DFT results

Formula	Symmetry	Theory	Result
Bi2Mg4RbSb	No. 123	r2SCAN shifted to the HSE06 gap+SOC	refractive index at long wavelengths 3.16; electronic permittivity 9.96; refractive index at 589 nm 3.95; birefringence at long wavelengths 0.027; birefringence at 589 nm 0.145; onset of direct absorption at 1 per μm 1.03 eV
O12Tb5V2	No. 2	r2SCAN+U shifted to the HSE06 gap	refractive index at long wavelengths 2.27; electronic permittivity 5.15; refractive index at 589 nm 1.95; birefringence at long wavelengths 0.408; birefringence at 589 nm 1.346; onset of direct absorption at 1 per μm 1.74 eV
HLi6O5P	No. 216	r2SCAN shifted to the HSE06 gap	refractive index at long wavelengths 1.61; electronic permittivity 2.59; refractive index at 589 nm 1.63; Abbe number 35; onset of direct absorption at 1 per μm 5.95 eV; theoretical onset above band gap 0.17 eV
NaOs2Br8	P-1	r2SCAN+rVV10 shifted to the HSE06 gap	refractive index at long wavelengths 2.77; electronic permittivity 7.66; refractive index at 589 nm 2.55; birefringence at long wavelengths 0.305; birefringence at 589 nm 0.433; onset of direct absorption at 1 per μm 0.95 eV
As4O9Y2	No. 2	r2SCAN shifted to the HSE06 gap	refractive index at long wavelengths 1.95; electronic permittivity 3.80; refractive index at 589 nm 1.99; birefringence at long wavelengths 0.067; birefringence at 589 nm 0.074; Abbe number 30
BaZn2O3	Immm	r2SCAN shifted to the HSE06 gap	refractive index at long wavelengths 2.00; electronic permittivity 4.00; refractive index at 589 nm 2.05; birefringence at long wavelengths 0.010; birefringence at 589 nm 0.010; Abbe number 30
Cl9K3Rh2	No. 194	r2SCAN+rVV10 shifted to the HSE06 gap	refractive index at long wavelengths 1.91; electronic permittivity 3.65; refractive index at 589 nm 1.98; birefringence at long wavelengths 0.044; birefringence at 589 nm 0.053; Abbe number 17
Cu2Na2PaSe4	No. 12	r2SCAN shifted to the HSE06 gap	refractive index at long wavelengths 2.51; electronic permittivity 6.29; refractive index at 589 nm 2.72; birefringence at long wavelengths 0.200; birefringence at 589 nm 0.232; onset of direct absorption at 1 per μm 1.65 eV
I-Cu2S4W	-	r2SCAN+rVV10 shifted to the HSE06 gap	refractive index at long wavelengths 2.64; electronic permittivity 6.98; refractive index at 589 nm 2.92; birefringence at long wavelengths 0.271; birefringence at 589 nm 0.352; onset of direct absorption at 1 per μm 2.70 eV
Cl5CsIn2Mn	No. 140	r2SCAN+U+rVV10 shifted to the HSE06 gap	refractive index at long wavelengths 1.99; electronic permittivity 3.97; refractive index at 589 nm 2.08; birefringence at long wavelengths 0.039; birefringence at 589 nm 0.055; Abbe number 15
BaMoF5	C2/c	r2SCAN+U shifted to the HSE06 gap	refractive index at long wavelengths 1.51; electronic permittivity 2.28; refractive index at 589 nm 1.52; birefringence at long wavelengths 0.026; birefringence at 589 nm 0.027; Abbe number 55
F3Mo	No. 167	r2SCAN+U shifted to the HSE06 gap	refractive index at long wavelengths 1.64; electronic permittivity 2.70; refractive index at 589 nm 1.67; birefringence at long wavelengths 0.021; birefringence at 589 nm 0.024; Abbe number 37
ZnNiTiO(PO4)2	Pnma	r2SCAN+U shifted to the HSE06 gap	refractive index at long wavelengths 1.81; electronic permittivity 3.27; refractive index at 589 nm 1.84; birefringence at long wavelengths 0.040; birefringence at 589 nm 0.046; Abbe number 36
CsMoO4Rb	No. 11	r2SCAN shifted to the HSE06 gap	refractive index at long wavelengths 1.75; electronic permittivity 3.07; refractive index at 589 nm 1.78; birefringence at long wavelengths 0.025; birefringence at 589 nm 0.027; Abbe number 37
BGaLi2O4	No. 82	r2SCAN shifted to the HSE06 gap	refractive index at long wavelengths 1.69; electronic permittivity 2.85; refractive index at 589 nm 1.70; birefringence at long wavelengths 0.021; birefringence at 589 nm 0.022; Abbe number 65
Ag4O4Si	No. 86	r2SCAN shifted to the HSE06 gap	refractive index at long wavelengths 2.22; electronic permittivity 4.91; refractive index at 589 nm 2.38; birefringence at long wavelengths 0.009; birefringence at 589 nm 0.033; onset of direct absorption at 1 per μm 2.42 eV
CrK3Pu2Te6	No. 12	r2SCAN+rVV10 shifted to the HSE06 gap	refractive index at long wavelengths 2.72; electronic permittivity 7.37; refractive index at 589 nm 2.72; birefringence at long wavelengths 0.467; birefringence at 589 nm 0.362; onset of direct absorption at 1 per μm 1.06 eV
As4CsIO6	No. 191	r2SCAN+rVV10 shifted to the HSE06 gap	refractive index at long wavelengths 2.03; electronic permittivity 4.13; refractive index at 589 nm 2.10; birefringence at long wavelengths 0.150; birefringence at 589 nm 0.174; Abbe number 20
C18H18N4O10S2	No. 2	r2SCAN+rVV10 shifted to the HSE06 gap	refractive index at long wavelengths 1.79; electronic permittivity 3.20; refractive index at 589 nm 1.85; birefringence at long wavelengths 0.314; birefringence at 589 nm 0.375; Abbe number 18
RbMnThS4	P-1	r2SCAN+rVV10 shifted to the HSE06 gap	refractive index at long wavelengths 2.56; electronic permittivity 6.53; refractive index at 589 nm 3.02; birefringence at long wavelengths 0.429; birefringence at 589 nm 1.217; onset of direct absorption at 1 per μm 1.23 eV
K3SbTe6Tm2	No. 12	r2SCAN+rVV10 shifted to the HSE06 gap	refractive index at long wavelengths 2.78; electronic permittivity 7.73; refractive index at 589 nm 3.27; birefringence at long wavelengths 0.278; birefringence at 589 nm 0.552; onset of direct absorption at 1 per μm 2.62 eV
Rb4MgU3O12	Im-3m	r2SCAN shifted to the HSE06 gap+SOC	refractive index at long wavelengths 2.01; electronic permittivity 4.03; refractive index at 589 nm 2.07; Abbe number 22; onset of direct absorption at 1 per μm 3.49 eV; theoretical onset above band gap 0.12 eV
Br4Cs3K	No. 65	r2SCAN+rVV10 shifted to the HSE06 gap	refractive index at long wavelengths 1.62; electronic permittivity 2.62; refractive index at 589 nm 1.64; birefringence at long wavelengths 0.001; birefringence at 589 nm 0.002; Abbe number 38
C13H9NO4	No. 2	r2SCAN+rVV10 shifted to the HSE06 gap	refractive index at long wavelengths 2.22; electronic permittivity 4.92; birefringence at long wavelengths 1.285; birefringence at 589 nm 0.844; onset of direct absorption at 1 per μm 1.62 eV; theoretical onset above band gap 0.04 eV
Br5CsLiNp	No. 2	r2SCAN+rVV10 shifted to the HSE06 gap	refractive index at long wavelengths 1.76; electronic permittivity 3.08; refractive index at 589 nm 1.79; birefringence at long wavelengths 0.039; birefringence at 589 nm 0.043; Abbe number 34
O4SbY	No. 15	r2SCAN shifted to the HSE06 gap	refractive index at long wavelengths 1.95; electronic permittivity 3.81; refractive index at 589 nm 1.99; birefringence at long wavelengths 0.051; birefringence at 589 nm 0.052; Abbe number 39
Br6CeCu	No. 12	r2SCAN+rVV10 shifted to the HSE06 gap	refractive index at long wavelengths 2.16; electronic permittivity 4.67; refractive index at 589 nm 2.74; birefringence at long wavelengths 0.271; birefringence at 589 nm 0.798; onset of direct absorption at 1 per μm 2.04 eV
AcF7Ir	No. 4	r2SCAN shifted to the HSE06 gap	refractive index at long wavelengths 1.61; electronic permittivity 2.58; refractive index at 589 nm 1.77; birefringence at long wavelengths 0.042; birefringence at 589 nm 0.133; onset of direct absorption at 1 per μm 2.24 eV
In3O12Sb5	No. 217	r2SCAN shifted to the HSE06 gap	refractive index at long wavelengths 2.18; electronic permittivity 4.73; refractive index at 589 nm 2.26; Abbe number 18; onset of direct absorption at 1 per μm 3.57 eV; theoretical onset above band gap 0.02 eV
AsBe2P3Sn2	No. 5	r2SCAN shifted to the HSE06 gap	refractive index at long wavelengths 3.14; electronic permittivity 9.87; refractive index at 589 nm 3.57; birefringence at long wavelengths 0.138; birefringence at 589 nm 0.234; onset of direct absorption at 1 per μm 2.35 eV
C3Na2O9Pb2	No. 38	r2SCAN shifted to the HSE06 gap+SOC	refractive index at long wavelengths 1.79; electronic permittivity 3.20; refractive index at 589 nm 1.83; birefringence at long wavelengths 0.100; birefringence at 589 nm 0.117; Abbe number 28
Br4Cl2Rb2Ta	No. 12	r2SCAN+rVV10 shifted to the HSE06 gap	refractive index at long wavelengths 1.92; electronic permittivity 3.70; refractive index at 589 nm 1.93; birefringence at long wavelengths 0.020; birefringence at 589 nm 0.160; onset of direct absorption at 1 per μm 1.59 eV